A neutral vacancy on the Mn sublattice (V_Mn) in Rh6MnNb in P4/mmm, tetragonal (32-atom cell, μ_i = μ_i(pure element)) was studied in r²SCAN+rVV10 (remark: doubtful: it includes the strain energy of another functional's geometry), where its defect formation energy equals 3.14 eV.
Within PBEsol, a neutral Li interstitial in RbKPb2As2 in P3m1 (24-atom cell, from the pure elements) (remark: doubtful) is found to have a defect formation energy of 0.13 eV.
A neutral B-on-Rh antisite (14-fold site) in Mg2Rh5CoB2 in P4/mbm (40-atom cell, from the pure elements) was studied in optPBE-vdW (remark: doubtful: it includes the strain energy of another functional's geometry), where its defect formation energy equals 1.84 eV.
A neutral vacancy on the Rh sublattice (V_Rh) in Rh6In3B2Sn2 in P-62m, hexagonal (26-atom cell, μ_i = μ_i(pure element)) was studied in r²SCAN, where its defect formation energy equals 1.94 eV.
Within vdW-DF, a neutral Ag-on-Au antisite defect (Ag_Au) in Sn2InAg7Au2 in Amm2, orthorhombic (36-atom cell, μ_i = μ_i(pure element)) (remark: doubtful: it includes the strain energy of another functional's geometry) is found to have a defect formation energy of 0.14 eV.
A neutral vacancy on the Sn sublattice (V_Sn) (next to 3 Ge and 1 Sn) in ordered Sn0.5Ge0.25Si0.25 in P-6m2, hexagonal (32-atom cell, μ_i = μ_i(pure element)) was studied in HSE06 (remark: doubtful: it includes the strain energy of another functional's geometry), where its defect formation energy equals 2.99 eV.
Within rVV10, a neutral Se-on-Te antisite defect (Se_Te) in WTaSe3Te in Imm2, orthorhombic (24-atom cell, μ_i = μ_i(pure element)) is found to have a defect formation energy of -0.66 eV.
Within PBEsol, a neutral Ni self-interstitial (Ni_i) in BiIn2Ni2 in P3m1, trigonal (30-atom cell, μ_i = μ_i(pure element)) is found to have a defect formation energy of 0.60 eV.
A neutral N interstitial in TaWMo2N4 in C2 (24-atom cell, from the pure elements) was studied in MACE-MPA-0 (machine-learned potential), where its defect formation energy equals 3.17 eV.
Within r²SCAN, a neutral vacancy on the N sublattice (V_N) (next to 1 In and 5 Sc) in InSc6N7 in R-3, rhombohedral (28-atom cell, μ_i = μ_i(pure element)) is found to have a defect formation energy of 3.41 eV.
A neutral vacancy on the Sn sublattice (V_Sn) (next to 2 Si and 2 Sn) in Sn3Ge8Si in Pmm2, orthorhombic (24-atom cell, μ_i = μ_i(pure element)) was studied in HSE06 (remark: doubtful: it includes the strain energy of another functional's geometry), where its defect formation energy equals 1.99 eV.
A neutral Sn self-interstitial (Sn_i) in Sn2Ti6O in P-3m1, trigonal (27-atom cell, μ_i = μ_i(pure element)) was studied in LDA (remark: doubtful: it includes the strain energy of another functional's geometry), where its defect formation energy equals 2.94 eV.
A neutral Sc self-interstitial (Sc_i) in InNiSc2 in P4/mmm, tetragonal (32-atom cell, μ_i = μ_i(pure element)) was studied in r²SCAN, where its defect formation energy equals 3.39 eV.
Within r²SCAN+SOC, a neutral H interstitial in LaRhAl5 in P4/mmm (28-atom cell, from the pure elements) (remark: doubtful: it includes the strain energy of another functional's geometry) is found to have a defect formation energy of 0.08 eV.
A neutral Y vacancy in YSc2In3N6 in P4/mmm (48-atom cell, from the pure elements) was studied in LDA (remark: doubtful: it includes the strain energy of another functional's geometry), where its defect formation energy equals 9.72 eV.
A neutral Zr vacancy in ZrPdSi in Pnma (24-atom cell, from the pure elements) was studied in SevenNet-0 (machine-learned potential), where its defect formation energy equals 2.97 eV.
A neutral vacancy on the Zn sublattice (V_Zn) (site 2 of 3) in Zn3HgS3Te in R3m, rhombohedral (32-atom cell, μ_i = μ_i(pure element)) was studied in PET-OMat-S (machine-learned potential), where its defect formation energy equals 1.63 eV.
A neutral Se self-interstitial (Se_i) in Pt3Zr2S5Se5 in P3m1, trigonal (45-atom cell, μ_i = μ_i(pure element)) was studied in rVV10, where its defect formation energy equals 1.67 eV.
Neutral interstitial C (C_i) in NiPt4RuGe4 in Amm2, orthorhombic (30-atom cell, μ_i = μ_i(pure element)) was studied in r²SCAN+rVV10, where its defect formation energy equals 1.73 eV.
Within PBEsol, a neutral Cu vacancy in RuCo2Cu in P4/mmm (32-atom cell, from the pure elements) is found to have a defect formation energy of 1.90 eV.
A neutral O self-interstitial (O_i) in PbCoIrO6 in P312, trigonal (27-atom cell, μ_i = μ_i(pure element)) was studied in r²SCAN+rVV10 (remark: doubtful: it includes the strain energy of another functional's geometry), where its defect formation energy equals 1.04 eV.
A neutral vacancy on the Si sublattice (V_Si) in Ti3Si in Pm-3n, cubic (32-atom host supercell, Si-rich regime) was studied in HSE06 (remark: doubtful: it includes the strain energy of another functional's geometry), where its defect formation energy equals 4.42 eV.
Within PBEsol, a neutral vacancy on the Al sublattice (V_Al) (next to 3 As and 1 Sb) in Al2In5As4Sb3 in Cm, monoclinic (28-atom cell, μ_i = μ_i(pure element)) (remark: doubtful: it relaxed to a cell whose proportions differ from the given one's by over 8%) is found to have a defect formation energy of 2.74 eV.
A neutral Ni-on-In antisite in NiAgIn4 in P4/mmm (24-atom cell, from the pure elements) was studied in SevenNet-0 (machine-learned potential), where its defect formation energy equals 0.98 eV.
Within r²SCAN, a neutral vacancy on the Ni sublattice (V_Ni) (next to 8 Al, 5 Ni and 1 Pt) in Al4Ni3Pt in I4/mmm, tetragonal (32-atom cell, μ_i = μ_i(pure element)) is found to have a defect formation energy of 1.07 eV.
Within PET-OMat-S (machine-learned potential), a neutral Yb-on-Mn antisite in Yb2MnS4 in Fd-3m (28-atom cell, from the pure elements) is found to have a defect formation energy of -2.33 eV.
Within PBEsol, a neutral vacancy on the Sn sublattice (V_Sn) (site 1 of 2) in Sn3Pd12Mo in P4/mmm, tetragonal (32-atom cell, μ_i = μ_i(pure element)) is found to have a defect formation energy of 3.34 eV.
Neutral interstitial O (O_i) in InSbCl6 in P312, trigonal (24-atom cell, μ_i = μ_i(pure element)) was studied in r²SCAN+D3(BJ), where its defect formation energy equals 0.59 eV.
Within OFR2, a neutral S vacancy in BaSO4 in Pnma (48-atom cell, from the pure elements) (remark: doubtful: it includes the strain energy of another functional's geometry) is found to have a defect formation energy of 12.46 eV.
Within r²SCAN, a neutral Al-on-Ag antisite defect (Al_Ag) (site 1 of 2) in AlAg in P2_1/m, monoclinic (32-atom host supercell, Ag-rich regime) is found to have a defect formation energy of 0.41 eV.
Neutral interstitial C (C_i) in ordered Hf0.5Zr0.5Zn in P4/mmm, tetragonal (32-atom cell, μ_i = μ_i(pure element)) was studied in vdW-DF-cx (remark: doubtful: it includes the strain energy of another functional's geometry), where its defect formation energy equals 0.05 eV.
A neutral vacancy on the Si sublattice (V_Si) (site 2 of 2) in TiW2Si2C5 in P3m1, trigonal (40-atom cell, μ_i = μ_i(pure element)) was studied in PET-OMat-S (machine-learned potential), where its defect formation energy equals 3.76 eV.